Crystal, Symmetry, Method, Remark, Result
HfTa2Si2, "P4/mbm, no. 127", PBEsol, -, V/N 16.0 Å^3/atom
Ta2TiNb3C6, P3m1, LAK, -, mean density of states in a window of roughly ±0.4 eV centred on EF 0.393 states/eV per atom
Ba2In7Sn, P-4m2, PBEsol, -, E_form -0.41 eV/atom
Ca2MgRhO6, R-3, PBEsol, not the ground state, mean density of states in a window of roughly ±0.2 eV centred on EF 0.745 states/eV per atom; largest local spin magnetic moment μ_spin 0.000 μB